monoclinic HfO₂ (space group P2₁/c), defect pair of substitutional Si on the Hf site and substitutional Sr on the Hf site, charge -1, spin 1/2, about C1 symmetry, nucleus: Hf with 7 O at 1.99 to 2.27 Å, 2.16 Å from the atom with the most spin
functional: HSE
remark: this charge is never the stable one; the isotropic part lacks core polarization
smallest-magnitude principal value of the ¹⁷⁷Hf hyperfine tensor: -18.1 MHz
¹⁷⁷Hf HFC principal value Aii (second largest in magnitude): -19.5 MHz
¹⁷⁷Hf HFC principal value Aii (greatest in magnitude): -21.1 MHz